First-principles data

PdTa2O6 (Cmmm); LDA (remark: doubtful: it includes the strain energy of another functional's geometry); energy relative to the P42/mnm order 36.89 meV/atom
MgBi2O6 (Cmmm); HSE12 (remark: doubtful: it includes the strain energy of another functional's geometry); energy relative to the P42/mnm order 59.92 meV/atom